First-principles data

Task: estimate the transition-state theory on optB88-vdW//r²SCAN+rVV10 result for (2,4-dimethylpentadienyl)(ethylcyclopentadienyl)ruthenium adsorbed on a full inhibitor layer of trimethoxy(propyl)silane (bound by Si(nPr)(OMe)3 → SiC5H13O2* + CH3O*; 1.7 per nm²) on bare TiN(100) (1.78 nm² cell) (remark: not checked against measurements; its electronic state is in doubt; with estimated vibrations).
Answer: log10 of the molecular desorption rate constant in s⁻¹ at 150 °C 10.5 and log10 of the molecular desorption rate constant in s⁻¹ at 250 °C 12.2

Task: estimate the transition-state theory on rev-vdW-DF2//r²SCAN+rVV10 result for tricarbonyl(trimethylenemethane)ruthenium adsorbed on a full inhibitor layer of trimethoxy(propyl)silane (bound by Si(nPr)(OMe)3 + H* → SiC5H13O2* + CH4O; 1.6 per nm²), less one molecule per cell, on OH-terminated amorphous Ta2O5 (4.7 OH nm⁻²) (1.27 nm² surface unit cell) (remark: not checked against measurements; one patch of a glass that a learned potential made; the slab has a lower form; with estimated vibrations).
Answer: log10 of the molecular desorption rate constant in s⁻¹ at 150 °C 12.0

Task: estimate the transition-state theory on rev-vdW-DF2//r²SCAN+rVV10 result for H2 adsorbed on amorphous WO3 with 4.1 OH per nm² (a model of tungsten's native oxide), carrying the product of O-H* + MoO2Cl2 → O-MoO2Cl* + HCl (1.46 nm² surface unit cell) (remark: not checked against measurements; one patch of a glass that a learned potential made; the precursor's own reaction is doubtful).
Answer: log10 of the molecular desorption rate constant in s⁻¹ at 150 °C 12.5, log10 of the molecular desorption rate constant in s⁻¹ at 250 °C 12.4, log10 of the molecular desorption rate constant in s⁻¹ at 350 °C 12.3 and log10 of the molecular desorption rate constant in s⁻¹ at 450 °C 12.2

Task: estimate the transition-state theory on optB88-vdW//r²SCAN+rVV10 result for (2,4-dimethylpentadienyl)(ethylcyclopentadienyl)ruthenium adsorbed on a full inhibitor layer of (dimethylamino)trimethylsilane (bound by SiMe3(NMe2) + H* → SiC3H9* + C2H7N; 0.7 per nm²) on methylated amorphous SiO2 (a model of SiOCH), with 2.8 Si-CH3 and 1.4 OH per nm² (1.45 nm² cell) (remark: not checked against measurements; one patch of a glass that a learned potential made; the slab may have a lower form; with estimated vibrations).
Answer: log10 of the molecular desorption rate constant in s⁻¹ at 150 °C 9.3, log10 of the molecular desorption rate constant in s⁻¹ at 250 °C 11.2 and log10 of the molecular desorption rate constant in s⁻¹ at 350 °C 12.4

Q: What does transition-state theory on optB88-vdW//r²SCAN+rVV10 give for a full inhibitor layer of C6H6 (bound by C6H6 → C6H6*) on clean Ru(0001) surface (2.5 molecules per nm² in a 1.57 nm² surface cell) (remark: r2SCAN+rVV10 missed its lab check on layers' densities and losses)?
A: The log10 of the molecular desorption rate constant in s⁻¹ at 150 °C is -1.5, the log10 of the molecular desorption rate constant in s⁻¹ at 250 °C is 2.0, the log10 of the molecular desorption rate constant in s⁻¹ at 350 °C is 4.4 and the log10 of the molecular desorption rate constant in s⁻¹ at 450 °C is 6.1.

Task: estimate the transition-state theory on optB88-vdW//r²SCAN+rVV10 result for Mo(CO)6 adsorbed on a full inhibitor layer of benzotriazole (bound by benzotriazole → C6H5N3*; 2.0 per nm²) on clean W(110) surface (1.48 nm² surface unit cell) (remark: not checked against measurements; with estimated vibrations).
Answer: log10 of the molecular desorption rate constant in s⁻¹ at 150 °C 11.4 and log10 of the molecular desorption rate constant in s⁻¹ at 250 °C 13.0

Task: estimate the transition-state theory on ωB97M-V//r²SCAN+rVV10 result for SiH3Cl adsorbed on Si(100)-(2×1), with one H on each dimer atom (1.18 nm² cell) (remark: not checked against measurements).
Answer: log10 of the molecular desorption rate constant in s⁻¹ at 150 °C 12.6

Q: What does transition-state theory on optB88-vdW//r²SCAN+rVV10 give for HfCl4 adsorbed on a full inhibitor layer of butanethiol (bound by BuSH → C4H9S* + ½ H2; 5.9 per nm²), less one molecule per cell, on bare Mo(110) (1.54 nm² cell) (remark: not checked against measurements; it binds more strongly between the inhibitors; rates may be too high at low temperature; the adsorbed precursor has a lower state, perhaps behind a barrier; with estimated vibrations)?
A: The log10 of the molecular desorption rate constant in s⁻¹ at 150 °C is 10.6, the log10 of the molecular desorption rate constant in s⁻¹ at 250 °C is 11.8 and the log10 of the molecular desorption rate constant in s⁻¹ at 350 °C is 12.5.

Q: What does transition-state theory on HSE06-D3(BJ)//r²SCAN+rVV10 give for MoCl5 adsorbed on a full inhibitor layer of pivalic acid (bound by tBuCOOH + OH* → C5H9O2* + H2O; 3.6 per nm²) on OH-terminated amorphous Al2O3 (7.2 OH nm⁻²) (1.11 nm² surface unit cell) (remark: not checked against measurements; one patch of a glass that a learned potential made; the slab has a lower form; with estimated vibrations)?
A: The log10 of the molecular desorption rate constant in s⁻¹ at 250 °C is 12.9.

Task: estimate the transition-state theory on rev-vdW-DF2//r²SCAN+rVV10 result for isopropoxodimethylaluminium adsorbed on a full inhibitor layer of butanethiol (bound by BuSH → C4H9S* + ½ H2; 6.1 per nm²), less one molecule per cell, on clean Cu(111) surface (1.48 nm² surface unit cell) (remark: not checked against measurements; the inhibitors move aside, over an unknown barrier; with estimated vibrations).
Answer: log10 of the molecular desorption rate constant in s⁻¹ at 150 °C 11.8

Task: estimate the transition-state theory on optB88-vdW//r²SCAN+rVV10 result for RuO4 adsorbed on a full inhibitor layer of pivalic acid (bound by tBuCOOH + NH2* → C5H9O2* + NH3; 3.4 per nm²) on a-Si3N4 slab terminated by NH2 (4.3 nm⁻²) and NH (4.3 nm⁻²) (1.16 nm² surface unit cell) (remark: not checked against measurements; its electronic state is in doubt; one patch of a glass that a learned potential made; the slab has a lower form; with estimated vibrations).
Answer: log10 of the molecular desorption rate constant in s⁻¹ at 150 °C 11.6, log10 of the molecular desorption rate constant in s⁻¹ at 250 °C 12.4 and log10 of the molecular desorption rate constant in s⁻¹ at 350 °C 12.9

Q: What does transition-state theory on HSE06-D3(BJ)//r²SCAN+rVV10 give for tetrakis(dimethylamido)zirconium adsorbed on a full inhibitor layer of (dimethylamino)trimethylsilane (bound by SiMe3(NMe2) + H* → SiC3H9* + C2H7N; 3.0 per nm²) on hydroxylated m-ZrO2(-111) surface (4.5 bridging OH/nm²) (1.33 nm² surface unit cell) (remark: not checked against measurements; with estimated vibrations)?
A: The log10 of the molecular desorption rate constant in s⁻¹ at 150 °C is 10.8 and the log10 of the molecular desorption rate constant in s⁻¹ at 250 °C is 12.4.

Q: What does transition-state theory on HSE06-D3(BJ)//r²SCAN+rVV10 give for trichloro(cyclopentadienyl)hafnium adsorbed on a full inhibitor layer of bis(dimethylamino)dimethylsilane (bound by SiMe2(NMe2)2 + H* → SiC4H12N* + C2H7N; 1.7 per nm²) on amorphous HfO2 with 6.7 OH per nm² (1.19 nm² cell) (remark: not checked against measurements; one patch of a glass that a learned potential made; with estimated vibrations)?
A: The log10 of the molecular desorption rate constant in s⁻¹ at 150 °C is 10.2, the log10 of the molecular desorption rate constant in s⁻¹ at 250 °C is 11.7 and the log10 of the molecular desorption rate constant in s⁻¹ at 350 °C is 12.6.

Q: What does transition-state theory on HSE06-D3(BJ)//r²SCAN+rVV10 give for tetrakis(dimethylamido)hafnium adsorbed on a full inhibitor layer of 3-hexyne (bound by hexyne + H* → C6H11*; 2.7 per nm²) on amorphous TiO2 with 4.1 OH per nm² (1.46 nm² cell) (remark: not checked against measurements; one patch of a glass that a learned potential made; with estimated vibrations)?
A: The log10 of the molecular desorption rate constant in s⁻¹ at 150 °C is 12.3.

Q: What does transition-state theory on optB88-vdW//r²SCAN+rVV10 give for an inhibitor layer of aniline (bound by aniline → aniline*) on clean Ir(111) surface (0.6 molecules per nm² in a 1.59 nm² surface cell) (remark: r2SCAN+rVV10 missed its lab check on layers' densities and losses)?
A: The log10 of the molecular desorption rate constant in s⁻¹ at 150 °C is -5.3, the log10 of the molecular desorption rate constant in s⁻¹ at 250 °C is -0.4, the log10 of the molecular desorption rate constant in s⁻¹ at 350 °C is 3.0 and the log10 of the molecular desorption rate constant in s⁻¹ at 450 °C is 5.4.